First-principles data

| Crystal | Symmetry | System | Functional | Remark | Result | measured |
|---|---|---|---|---|---|---|
| Li₅KF₆ | C2/m | - | PBEsol+D3(BJ) | - | average electron effective mass 0.74 m₀ | - |
| NaCsS | P4/nmm | - | DFT-PBEsol | - | lowest optical-branch frequency at the BZ center (negative for an imaginary mode) 52.91 cm⁻¹; direction-averaged lattice contribution to the thermal conductivity at room temperature 1.312 W m-1 K-1; basal-plane (⊥ c) lattice thermal conductivity at room temperature 1.470 W m-1 K-1; lattice contribution to the c-axis thermal conductivity at room temperature 0.998 W m-1 K-1; orientation-averaged phonon thermal conductivity at room temperature for isotopically pure material 1.313 W m-1 K-1 | - |
| CuCNTe | P6₃mc | - | DFT-HSE06 | - | theoretical energy gap 2.32 eV | - |
| molybdenum dinitride (MoN₂) | P6̄m2 | - | PBEsol+DMFT | - | largest long-lived d-shell local moment in the paramagnetic state 0.000 μ_B; maximum instantaneous local moment of a d shell 1.664 μ_B | - |
| NbRu2RhAl2 | P4mm | - | DFT-PBEsol | without LO-TO splitting | highest phonon wavenumber at q = 0 (without LO–TO splitting) 380 cm⁻¹ | - |
| barium orthostannate (Ba₂SnO₄) | Pbam | - | DFT-HSE06 | - | calculated density 6.481 g/cm^3; mean nearest-neighbor separation 2.245 Å; length of lattice vector a 6.432 Å; cell length b 10.58 Å; unit-cell parameter c 3.443 Å; average Sn-site bond length (6 nearest neighbors) 2.145 Å | Ba2SnO4 (I4/mmm): density 6.4 g/cm³ (nanostructure, experimental, nanocrystalline powder, hydrostatic in toluene) |
| ReMoV₂ | F4̄3m | at the lattice parameters of V₂MoCr | DFT-r2SCAN | without LO-TO splitting | highest phonon wavenumber at q = 0 (without LO–TO splitting) 337 cm⁻¹ | - |
| AlMo₂ | P3̄m1 | - | DFT-PBEsol | - | bulk modulus B0 218 GPa | - |
| CuPd₂As | Fm3̄m | - | DFT-PBEsol | - | N(E) within ~0.2 eV of EF 0.414 states/eV per atom; mean Fermi speed 6.431 10⁵ m/s; intraband plasma frequency ωp (isotropic average) 5.920 eV; product of resistivity and electron mean free path, averaged over directions 9.695 10⁻¹⁶ Ω m² | - |
| Sr₂TeBr₂ | R3̄m | +2.25% [0001] uniaxial strain, lateral dimensions fixed | HSE06+BSE | - | Eb (lowest direct exciton) 0.456 eV; energy of the first bright exciton 3.474 eV; n(589 nm) with excitonic effects 2.193 | - |
| chalcopyrite zinc germanium arsenide | I4̄2d | - | GW (G₀W₀@HSE06) | - | theoretical energy gap 1.29 eV | band gap 1.15 eV (chalcopyrite, at Γ) |
| In₄ZnN₄S | R3m | -1% (0001) biaxial strain | DFT-r2SCAN | - | length of lattice vector a 3.540 Å; unit-cell parameter c 44.44 Å; calculated density 6.328 g/cm^3; mean nearest-neighbor separation 2.128 Å; shortest bond length from N to its first coordination sphere 1.942 Å; maximum first-shell bond length around nitrogen 2.190 Å | - |
| Sn₂ZrSc₃ | P4̄m2 | - | SCAN | - | N(E) within ~0.2 eV of EF 0.774 states/eV per atom | - |
| PtSn₂SSe₅ | P3m1 | under an applied pressure of 4 GPa | rVV10 | without LO-TO splitting | highest phonon wavenumber at q = 0 (without LO–TO splitting) 286 cm⁻¹ | - |
| Ti₃WN₄ | Cmm2 | - | PET-OMat-S (machine-learned potential) | - | E_f -1.34 eV atom⁻¹ | - |
| Sr4YSc7O16 | Pm | - | DFT-r2SCAN | - | Y–neighbour distance averaged over the 6 closest atoms 2.245 Å; Sc–neighbour distance averaged over the 6 closest atoms 2.147 Å | - |
| magnesium metaborate (MgB₂O₄) | C2/c | - | DFT-PBEsol | - | lowest optical-branch frequency at the BZ center (negative for an imaginary mode) 222.1 cm⁻¹ | - |
| Sc₄AsSb₂Bi | P2/m | -3.6% biaxial strain in (001), no Poisson relaxation | DFT-PBEsol | - | lowest optical-branch frequency at the BZ center (negative for an imaginary mode) 62.85 cm⁻¹ | - |
| Ni₂Pt₂V | C2/m | - | PBEsol+DMFT | - | largest long-lived d-shell local moment in the paramagnetic state 0.268 μ_B; maximum instantaneous local moment of a d shell 1.904 μ_B; QP mass enhancement 1.498 | - |
| InTi₅ | P6̄2m | +0.5% (0001) biaxial strain | SevenNet-l3i5 (machine-learned potential) | - | lowest optical-branch frequency at the BZ center (negative for an imaginary mode) 62.11 cm⁻¹ | - |
| TiHgCu₂Te₄ | I4̄2m | - | DFT-r2SCAN | - | calculated density 6.354 g/cm^3; mean nearest-neighbor separation 2.624 Å; length of lattice vector a 6.152 Å; unit-cell parameter c 12.23 Å; average Ti-site bond length (4 nearest neighbors) 2.638 Å | - |
| Ge₂CN₄ | Aea2 | - | MS0 | - | volume per atom 14.4 Å³/atom | - |
| Cd₆Ni₃RhCo₂ | Immm | at the lattice parameters of Co₂RhNi₃Zn₆ | DFT-PBEsol | - | lowest optical-branch frequency at the BZ center (negative for an imaginary mode) 63.61 cm⁻¹ | - |
| TlRhTiMg | F4̄3m | - | DFT-HSE06 | - | average electron effective mass 0.96 m₀ | - |